Simulation summary

defect complex of an oxygen vacancy and an added hydrogen atom near the a-ZrO2/a-SiO2 heterointerface (distance from interface 1 into the amorphous ZrO2: 1.2 Å) was studied in r²SCAN (remark: one site in one model; the defect moves or rebonds away from this site; a lower structure may be missing; the passivant doesn't stay bonded at the defect; includes a wider rearrangement of the stack; an unsure charge correction; its depth differs with its charge; not checked against measurements), where its EB, positive when bound, relative to interstitial H 4.6 Å deep in amorphous ZrO2, EF = E_VBM of amorphous ZrO2 equals -0.02 eV and its binding energy of H relative to interstitial H at 4.6 Å into the amorphous ZrO2, positive for bound, EF at the a-ZrO2 midgap equals -0.02 eV.